Simulation summary

| Crystal | Space group | System | Theory | Remark | Result |
|---|---|---|---|---|---|
| H loss from SiH4* to give SiH3* and H* on the Si-terminated (10-12) facet of TaSi2 already carrying 6.5 I adatoms per nm² | - | in-plane cell area 1.53 nm² | rev-vdW-DF2 | not checked against measurements; the surface itself rearranges; an adsorbed state may be short-lived; the layer rearranges into a higher form than its reference, and a lower one may exist; the search may have missed a lower arrangement of the layer | surface reaction energy ΔE, each adsorbate in its own cell 0.69 eV |
| single-layer PtSe2 stacked on polar single-layer Al2Se3 with the α-In2Se3 structure | - | cells: 1×1 on 1×1, strained to fit: polar layer, polar-layer dipole: away from PtSe2, contact side: sixfold (CN = 6) | rev-vdW-DF2 | not checked against measurements | valence band offset (PtSe2 VBM minus polar-layer VBM) 0.905 eV; valence-band maximum (VBM) energy of PtSe2 aligned to the vacuum beneath the polar layer -3.879 eV; conduction band offset ΔEc (PtSe2 minus polar layer) 0.593 eV; conduction-band minimum (CBM) energy of PtSe2, with the vacuum level below the polar layer set to zero -2.575 eV |
| cubic ZnCu | Pm-3m | decohesion between adjacent (111) planes, interlayer spacing 0.84 Å at the cut, Zn termination on one face and Cu on the other | RPBE on rescaled r2SCAN geometries | not checked against measurements; may depend on the slab's thickness | Griffith work of fracture after relaxation in a 1×1 in-plane cell (both fracture surfaces together) 2.32 J/m^2 |
| SiGe (F-43m) with Zn on 3.12% of the Ge sites (7.3×10²⁰ cm⁻³) | - | ordered alloy, periodic array of neutral dopants, at the undoped r2SCAN lattice, no spin-orbit coupling | DFT (r2SCAN) | not checked against measurements | impurity scattering potential for holes (rms matrix element times cell volume) at q = 0.57 Å⁻¹ and 0.34 eV from the valence band edge 140 eV Å³ |
| product complex of the gas-phase ligand exchange Nb((CH3)3CN)(N(CH3)2)3 + AlH(CH3)2 → NbH((CH3)3CN)(N(CH3)2)2 + Al(N(CH3)2)(CH3)2 | - | singlet spin state | ωB97X-D3(BJ) | - | Al–N separation for the bond created by the reaction 1.93 Å; MBO(Al–N) for the bond formed during the reaction 0.59 |
| cubic SiC | F-43m | substitutional F on the C site at the C core of a Lomer dislocation, Burgers vector 1/2⟨110⟩, line along ⟨110⟩, glide plane (001), core structure: 5/7 ring, one defect per 12.3 Å of line | DFT (r2SCAN) | this method missed its lab check in Si; may be much too strong, as the cell's other dislocations add to the shear; an electronic state is unsure; the crystal between the cell's cores is strongly sheared | Eb to the dislocation (Eb > 0 attractive), EF − E_VBM = 0.34 eV 1.58 eV; Eb to the dislocation (Eb > 0 attractive), EF − E_VBM = 1.66 eV 2.77 eV |
| amorphous phase of In-Ga-Zn-O with 1:2:1 cation stoichiometry | - | O atom (bonded to 1 In and 2 Ga; 2.75 Å from the defect) at an O vacancy holding two H (charge 0; as two H on metals; the missing O was bonded to 2 Ga and 1 Zn; nearest metals Ga at 1.7 Å, Zn at 2.6 Å, Ga at 2.6 Å, Ga at 3.1 Å and Ga at 3.1 Å) | LAK on r2SCAN geometries | such values missed their lab check; a learned potential made the glass; includes a lasting rearrangement of the glass | ¹⁷O quadrupolar coupling constant C_Q 5.40 MHz |
| alpha-quartz SiO2 | P3_221 | Pb atom occupying a Si lattice site, charge -1, spin 1/2, about C1 symmetry, nucleus: O with 1 Si at 1.58 Å and 1 Pb at 2.13 Å, 2.13 Å from the atom with the most spin | r2SCAN on HSE06 geometries | - | atomic spin population (Voronoi partitioning) 0.187 electrons |
| cubic ordered AlSb0.75As0.25 | P-43m | Br atom occupying a Sb lattice site, ordered alloy, under the most favorable growth conditions for the defect, Δμ_Br = -1.66 eV and Δμ_Sb = -0.48 eV relative to the elemental phases | r2SCAN+rVV10 with HSE06 band edges | the defect may not keep this charge in a larger cell; not checked against measurements | E_f(q = -1, EF = E_VBM) 4.28 eV |
| rupture of the boron–oxygen bond of B(OH)2–OSi(OH)3, a molecular model of borosilicate glass, through H3O⁺-mediated acid hydrolysis in water | - | with 2 extra explicit water molecules and 1 M etchant, via an associative route | ωB97M-V/SMD//B3LYP-D4 | this method missed its lab check; probably too high, as the hydronium must stay beside the bond | largest free energy barrier at 25 °C measured from the reactants or any preceding minimum 65.6 kJ mol⁻¹; log10(k_Eyring/s⁻¹) per bond at 25 °C with 1 mol/L etchant 1.3; common logarithm of the per-bond second-order rate constant k2 in L mol⁻¹ s⁻¹ (Eyring theory, 25 °C, infinite dilution) 1.3 |
| gaseous SnHCl3 | - | name: trichlorohydridotin | G0W0@ωB97X-D3(BJ)//ωB97X-D3(BJ) | not checked against measurements | vertical ionization energy from occupied level 2 (counted from the HOMO, degenerate levels as one) 12.6 eV; vertical ionization energy from occupied level 3 (counted from the HOMO, degenerate levels as one) 14.0 eV; vertical ionization energy from occupied level 4 (counted from the HOMO, degenerate levels as one) 14.2 eV; vertical ionization energy from occupied level 5 (counted from the HOMO, degenerate levels as one) 17.7 eV; vertical ionization energy from occupied level 6 (counted from the HOMO, degenerate levels as one) 25.1 eV; vertical ionization energy from occupied level 7 (counted from the HOMO, degenerate levels as one) 26.0 eV |
| clean NiO(100) | - | etch step PF3(g) → F (on 1 Ni) + PF2 (on 1 O), which forms POF2, where the POF2 is held as an anion (PF3 breaking its P-F bond), surface area of 1.38 nm² per cell | rev-vdW-DF2//r2SCAN+rVV10 | not checked against measurements; no Hubbard U | E(product) − E(separated reactants) -0.02 eV |
| clean Si(001)-2×1, with its top two layers of Ge | - | band of the As-H stretch of AsH2 bonded to Ge (2 modes per cell) at the reacting site after the step AsH3(g) → AsH2* + H* (at the two atoms of one dimer (bare Ge and bare Ge)), in-plane cell area of 2.4 nm² | rev-vdW-DF2 | the product may have lower forms | average length of the stretching bonds 1.542 Å |
| α-Al2O3 | - | Re atom occupying an Al lattice site, charge state +1, 3 unpaired electrons | PBEsol (partly with r2SCAN force constants) + T-matrix | not checked against measurements; the defect's scattering is probably a little low; a charged defect's resonance can depend on the cell's size; leaves out scattering by the defect's spin or reorientation | lowest-lying phonon scattering resonance frequency, phase-shift derived, sharp or broad 4.1 THz |
| cubic Cu | Fm-3m | random substitution of copper by silver, mean over directions with stationary atoms, 12.0 defects for every 100 sites of the host lattice | PBEsol + Kubo-Greenwood | - | residual electrical resistivity 0.93 μΩ-cm; ratio of residual resistivity ρ0 to defect content 0.077 μΩ cm per % of sites |
| porous carbon-doped oxide (SiCOH) with a methyl-to-silicon ratio of 2:3 (Si27C18O45H54 supercell) | - | reaction Si-O + H2S → Si-SH + H-O of one molecule with one Si-O bond, at one 1.63 Å bond in a bridge with Si–O–Si angle 151°, chosen for an energetically low product, nearest neighbours 3 O and 1 C for the attacked Si and 2 Si for the leaving O | PBE0-D3(BJ) on r2SCAN+rVV10 geometries | not checked against measurements; the glass is a bond-switching model | encounter complex energy relative to the infinitely separated molecule and glass -0.43 eV |
| ordered Hf0.5Zr0.5O2 | Pc | S atom occupying an O lattice site, O site, 2 Hf + 1 Zr neighbours at a mean 2.11 Å, net moment 1 μB at charge +3 and 0 μB at charge +2, metastable form at charge +3 | hybrid DFT (HSE06) | one charge is never the lowest (negative U); such values missed their lab check | emission linewidth at 0 K for electron capture by the +3 charge state 0.58 eV |
| substitutional lanthanum on an zirconium site in a-ZrB2 | - | mean of the per-site values | DFT (r2SCAN) | not checked against measurements; a learned potential made the glass; sites were chosen for an easy hop of the host's atom | binding energy with an adjacent zirconium vacancy, positive when binding is favorable 0.55 eV; barrier to jump into a neighbouring Zr vacancy 0.53 eV; vacancy-mechanism activation energy referenced to Zr self-diffusion, ΔEm − Eb with Eb positive for attraction -1.47 eV |
| bare wurtzite ZnO(10-10) | - | ordered monolayer of the amine C8H19N (R-NH2 → RNH2*, R = octyl), 2.98 molecules per nm², 1 per cell | rev-vdW-DF2 | this kind of calculation missed its lab check | adlayer thickness from the outermost atom of the uncoated surface to that of the adsorbates, disregarding hydrogen 6.8 Å |
| 2H-AlN | - | Zn atom occupying an Al lattice site, charge state +1, S = 1, approximately Cs symmetry | hybrid DFT (HSE06) | - | total aluminum spin population 0.00 electrons; total nitrogen spin population 1.90 electrons; total zinc spin population 0.10 electrons |
| initially bare Co(0001), after adsorbing 6.3 Cl per nm² | - | removal of one surface atom as Co(g), 0.63 nm² cell | r2SCAN+rVV10 | not checked against measurements; an upper bound | E_removal (easiest site found, any ligands from the surface) 5.87 eV |
| amorphous oxide of In and Ga in the atomic ratio 1:5 | - | Ga atom (bonded to 4 O; 3.88 Å from the defect) at an O vacancy (charge +2; the missing O was bonded to 3 Ga; nearest metals Ga at 2.1 Å, Ga at 2.3 Å, Ga at 2.7 Å, Ga at 2.7 Å and Ga at 3.8 Å) | HSE06 on r2SCAN geometries | such values missed their lab check; a learned potential made the glass | ⁷¹Ga QCC (C_Q) 18.2 MHz |
| amorphous phase of In-Ga-Zn-O with 3:2:1 cation stoichiometry | - | O atom (bonded to 2 Ga and 1 Zn; 3.90 Å from the defect) at an O vacancy (charge 0; the missing O was bonded to 3 In; nearest metals In at 1.7 Å, In at 2.0 Å, In at 2.3 Å, Ga at 3.0 Å and Ga at 3.5 Å) | LAK on r2SCAN geometries | such values missed their lab check; a learned potential made the glass | ¹⁷O quadrupolar coupling constant C_Q 4.60 MHz |
| HCHO adsorbed on Ru(0001) precovered with 0.6 cymene per nm² | - | 1.59 nm² cell, cymene: p-cymene | r2SCAN+rVV10//rev-vdW-DF2 | the same calculation in rev-vdW-DF2 missed its lab check on clean surfaces; the clean surface's cell may differ in width | shift in adsorption energy vs. the clean surface (positive if weaker) -0.06 eV |
| the gas-phase dissociative ionization e⁻ + ScCp2H → ScCpH⁺ + Cp + 2 e⁻ | - | - | PBE0-D3(BJ)//ωB97X-D3(BJ) | not checked against measurements | 0 K thermochemical threshold energy 10.18 eV |
| GaAs | F-43m | Au on Ga's site at the Ga core of the Lomer edge dislocation, Burgers vector 1/2⟨110⟩, line along ⟨110⟩, glide plane (001), core structure: 5/7 ring, one defect per 16.0 Å of line | DFT (r2SCAN) | the crystal between the cell's cores is strongly sheared | nearest-neighbor distance of Au at the dislocation core, charge state -1 2.48 Å; Loewdin partial charge of the gold atom at the dislocation core, for overall defect charge -1 0.64 e; Hirshfeld μ(Au), core site, charge state -1 0.18 μB; distance of the lowest-energy site from the dislocation core centre, charge state -1 8.9 Å; percentage excess in Voronoi volume, in the pristine core, at its preferred site in charge state -1 1.5 % |
| clean Ge(001)-(2×1) apart from the reaction site | - | reaction Ga(CH3)2* → GaCH3* + CH3* (decomposition of an adsorbed fragment; the group's CH3 moves to a surface Ge atom that is three or more bonds from its site, and its Ga atom bonds to a surface Ge atom that is two bonds from its site) at the two atoms of one dimer (Ge-Ga(CH3)2 and Ge-CH3), A = 2.56 nm² per surface cell | transition-state theory on RPBE//r2SCAN+rVV10 | r2SCAN+rVV10 missed its lab check on barriers; may be too high, as neighbouring dimers tilt alike at a saddle | log10(k/s⁻¹) at 300 °C 7.0; log10(k/s⁻¹) at 400 °C 7.8; log10(k/s⁻¹) at 500 °C 8.3 |
| loss of one O atom from adsorbed HCOOH to the Mo(321) surface, leaving CHOH* and O*, at an iodine precoverage of 5.4 atoms per nm² | - | in-plane cell area 1.11 nm² | r2SCAN+rVV10//rev-vdW-DF2 | the same calculation in rev-vdW-DF2 missed its lab check on clean surfaces' barriers; the layer rearranges into a higher form than its reference, and a lower one may exist | Ea from the adsorbed reactant 0.28 eV; activation energy of the reverse reaction from the separately adsorbed products 1.29 eV; coverage-induced shift of the transition-state energy from its clean-surface value, both relative to the gas phase 1.08 eV |
| monoclinic HfO2 | P21/c | In on Hf's site next to Ta on Hf's site, charge +1, spin 1/2, about C1 symmetry, nucleus: In with 7 O at 2.11 to 2.37 Å, part of the defect, 2.2 Å from the atom with the most spin | r2SCAN on HSE06 geometries | the isotropic part lacks core polarization | indium-115 isotropic HFC constant -70.8 MHz; anisotropic ¹¹⁵In hyperfine interaction constant b (A∥ = a + 2b) -1.67 MHz |
| amorphous phase of In-Ga-Zn-O with 5:1:6 cation stoichiometry | - | In atom (with a share of the trapped electrons; neighbours O at 2.12, 2.15 and 2.20 Å; nearest metal Zn at 2.60 Å; 1.27 Å from the defect) at an O vacancy (charge 0; the missing O was bonded to 1 In and 2 Zn; nearest metals In at 1.3 Å, Zn at 1.7 Å, Zn at 2.7 Å, Zn at 2.8 Å and Zn at 3.2 Å) | LAK on r2SCAN geometries | such values missed their lab check, which had only other elements; a learned potential made the glass; includes a lasting rearrangement of the glass | ¹¹⁵In NMR quadrupolar coupling parameter C_Q -321 MHz; EFG asymmetry parameter η 0.41 |
| La on Zr's site in a stack of amorphous ZrO2 between TiN(001) electrodes with 5.2 more O per nm² | - | 2.7 Å from the electrode's outer plane at interface 1, at a site bonded to 1 N + 6 O, 8.6×10¹³ per cm² | DFT (r2SCAN) | one site in one model | number of electrons donated to the metal gate by the defect, Bader partitioning -0.36; shortest bond length of the La atom, to O 2.310 Å; charge state of the La atom by Bader charge partitioning 2.13 e |
| orthorhombic MoN | Pnma | F interstitial, at 1 bar F2, assuming no compound formation | RPBE on rescaled r2SCAN geometries | not checked against measurements; the defect's cell may have distorted, which slightly raises its energy | common logarithm of the equilibrium F-to-host atom ratio in solid solution at 100 °C -33.4; common logarithm of the equilibrium F-to-host atom ratio in solid solution at 400 °C -20.8; common logarithm of the equilibrium F-to-host atom ratio in solid solution at 800 °C -14.9 |